## La7Bi2SbN2 in I4/mmm
r²SCAN+rVV10 results
CIELAB lightness: 64
a* value: -4
b* value: -6
CIELAB chroma C*: 7

## La$_2$MgPt$_3$Al$_4$ in P$\bar{4}$m2, No. 115
r²SCAN results
CIELAB lightness: 78
a* value: 2
b* value: 3
CIELAB chroma C*: 3

## ZrTiFe$_4$ in F$\bar{4}$3m, No. 216
r²SCAN results
CIELAB lightness: 82
a* value: -3
b* value: 8
CIELAB chroma C*: 8

## Sc$_3$CoC$_4$ in Immm, No. 71
r²SCAN results
CIELAB lightness: 72
a* value: 1
b* value: 3
CIELAB chroma C*: 3

## Nb$_3$W$_2$Mo$_2$ in P$\bar{1}$, No. 2
r²SCAN results
CIELAB lightness: 81
a* value: 2
b* value: 0.00
CIELAB chroma C*: 2

## ZrFe$_4$Zn$_8$ in I4/mmm, No. 139
r²SCAN results
CIELAB lightness: 78
a* value: 0.00
b* value: -1
CIELAB chroma C*: 1

## BaIrAl$_2$ in Cmcm, No. 63
r²SCAN results
CIELAB lightness: 73
a* value: 2
b* value: 5
CIELAB chroma C*: 5

## Mg$_5$Rh$_4$In in P4/mmm, No. 123
r²SCAN results
CIELAB lightness: 83
a* value: 2
b* value: 3
CIELAB chroma C*: 3

## Ca$_2$Ni$_3$IrSi$_4$ in P$\bar{4}$m2, No. 115
r²SCAN results
CIELAB lightness: 79
a* value: -1
b* value: 9
CIELAB chroma C*: 9

## YbHgF$_4$ in P4/mmm, No. 123
r²SCAN results
CIELAB lightness: 21
a* value: 8
b* value: -5
CIELAB chroma C*: 9

## Ca$_3$In$_2$Ga$_4$ in C2/m, No. 12
r²SCAN results
CIELAB lightness: 81
a* value: 0.00
b* value: 0.00
CIELAB chroma C*: 0.00

## CoIrZnAl in F$\bar{4}$3m, No. 216
r²SCAN results
CIELAB lightness: 83
a* value: -1
b* value: 10
CIELAB chroma C*: 10

## Ti$_4$SnGeN$_2$ in P$\bar{6}$m2, No. 187
r²SCAN results
CIELAB lightness: 78
a* value: -3
b* value: 4
CIELAB chroma C*: 5

## La$_2$Y$_2$Pt$_3$ in I2$_1$3, No. 199
r²SCAN results
CIELAB lightness: 81
a* value: -4
b* value: 32
CIELAB chroma C*: 33

## Ca4Ga2Sn5 in P2/m
r²SCAN results
CIELAB lightness: 78
a* value: -1
b* value: 3
CIELAB chroma C*: 3

## La$_2$Cu$_3$InSn$_4$ in P$\bar{4}$m2, No. 115
r²SCAN results
CIELAB lightness: 80
a* value: 0.00
b* value: 0.00
CIELAB chroma C*: 0.00